Simulation summary

Task: estimate the r2SCAN+rVV10 result for monoclinic La₃AsN in C2/m.
Answer: magnetic moment 0.00 Bohr magnetons per atom

Q: What does HSE06 give for triclinic C₁₂H₂₄N₁₀O₈Zn in P1̄?
A: The calculated Eg^dir is 4.21 eV and the calculated SOC-corrected band gap is 4.20 eV.

Q: What does r2SCAN give for K2NpTaO6 in Fm-3m?
A: The calculated Eg^dir is 0.82 eV and the calculated SOC-corrected band gap is 0.60 eV.

Q: What does r2SCAN give for rhombohedral Rb₂CrTe₃O₁₂ in R3̄m?
A: The mh (∥ ab) is 5.7 m₀ and the c-axis hole effective mass is 3.7 m₀.

Q: What does r2SCAN give for hexagonal Hf₃Al₃C₅ in P6₃/mmc?
A: The PDOS(EF) of hafnium 5d orbitals per eV per atom of Hf is 0.18, the PDOS(EF) of aluminum 3p orbitals per eV per atom of Al is 0.006 and the PDOS(EF) of carbon 2p orbitals per eV per atom of C is 0.043.

Q: What does r2SCAN give for orthorhombic CaScIn in Pnma?
A: The average Bader volume of Ca is 16.4 Å³, the average Bader volume of Sc is 16.2 Å³ and the average Bader volume of In is 51.6 Å³.

Q: What does r2SCAN give for monoclinic Y₂Sc₃Ru₂ in C2/m?
A: The interband imaginary permittivity ε″ at 3 eV is 17 and the interband imaginary permittivity ε″ at 5 eV is 6.0.

Task: estimate the r2SCAN result for orthorhombic Ti₆NbSn in Amm2.
Answer: compression modulus 113 GPa

Q: What does r2SCAN give for LiLa2IrO6 in P21/c?
A: The Vzz at the Li nucleus is 0.06 ×10²¹ V/m², the lithium electric field gradient (EFG) asymmetry parameter is 0.53, the magnitude of CQ(Li) is 0.058 MHz, the highest NQR transition frequency for Li is 0.030 MHz, the Vzz at the La nucleus is -9.96 ×10²¹ V/m² and the lanthanum electric field gradient (EFG) asymmetry parameter is 0.44.

Q: What does r2SCAN give for Co4NiIr3 in C2/m?
A: The first-neighbor distance r(Co–Ir) is 2.52 angstrom and the first-neighbor distance r(Co–Ni) is 2.56 angstrom.

Task: estimate the r2SCAN result for tetragonal PdAgZn₂ in P4/mmm.
Answer: σ_abs/V for a small spherical nanoparticle in water at λ = 400–700 nm 41 μm²/μm³ and σ_abs/V for a small spherical nanoparticle in water at λ = 700–1350 nm 0.80 μm²/μm³

Task: estimate the r2SCAN result for Sc3AgZn8 in P3m1.
Answer: atomic volume 16.1 Å³/atom

Q: What does r2SCAN give for Y2CuAg in P4/mmm?
A: The density of states at the Fermi level is 0.55 per eV per atom.

Q: What does r2SCAN shifted to the HSE06 gap + SOC give for rhombohedral RbSb(SO₄)₂ in R32?
A: The refractive index for 589 nm light polarised normal to the c axis is 1.78 and the RI at 589 nm (along c) is 1.80.

Q: What does r2SCAN give for AgRuTeO6 in P-31c?
A: The largest on-site spin moment (sphere-integrated) is 1.43 μB.

Q: What does r2SCAN give for monoclinic Ti₄PS₅ in C2/m?
A: The reflectance at a wavelength of 450 nm is 35 %, the reflectance at a wavelength of 550 nm is 37 %, the reflectance at a wavelength of 633 nm is 37 % and the reflectance at a wavelength of 650 nm is 37 %.

Task: estimate the r2SCAN result for MgHf2C in R-3m.
Answer: average Bader volume of Mg 11.7 Å³, average Bader volume of Hf 23.1 Å³ and average Bader volume of C 14.2 Å³

Task: estimate the r2SCAN+rVV10 result for monoclinic C₉H₄N₃OSTl in P2₁/c.
Answer: first-neighbor distance r(C–H) 1.08 angstrom, first-neighbor distance r(C–N) 1.16 angstrom, first-neighbor distance r(O–N) 1.29 angstrom, closest C–C contact distance 1.39 angstrom, first-neighbor distance r(C–S) 1.73 angstrom and first-neighbor distance r(Tl–O) 2.63 angstrom

Q: What does HSE06 give for monoclinic Ba₄PSe₂Cl in P2/m?
A: The calculated band gap Eg is 1.25 eV.

Task: estimate the r2SCAN+rVV10 result for Tl2Au2UTe4 in C2/m.
Answer: effective mass of holes in the b direction 0.47 m₀ and effective mass of holes in a direction inclined at 3° to [101̄] 20 m₀

Q: What does r2SCAN give for monoclinic La₈IrSn₂ in C2/m?
A: The occupation n_5s per Sn atom is 1.3, the occupied Sn 5s band center relative to the Fermi level is -7.18 eV, the occupation n_5p per Sn atom is 2.8 and the occupied Sn 5p band center relative to the Fermi level is -1.93 eV.

Task: estimate the r2SCAN result for orthorhombic La₆Co₂Ag in Immm.
Answer: intraband plasma frequency 1.89 eV, root-mean-square Fermi velocity 2.23 ×10⁵ m/s, product of electrical resistivity ρ and carrier mean free path λ 33.6 ×10⁻¹⁶ Ω m², lowest plasma frequency ωp 1.81 eV, largest intraband plasma frequency 1.97 eV and product of bulk resistivity and mean free path (ρ0λ) along the optimal axis 30.3 ×10⁻¹⁶ Ω m²

Q: What does r2SCAN give for tetragonal HfTiSi in P4/nmm?
A: The magnetic moment is 0.00 Bohr magnetons per atom.

Task: estimate the r2SCAN result for rhombohedral Nb₃Ru₄Ga in R3̄m.
Answer: real part of the relative permittivity at 633 nm 16 and imaginary permittivity ε″ at 633 nm 34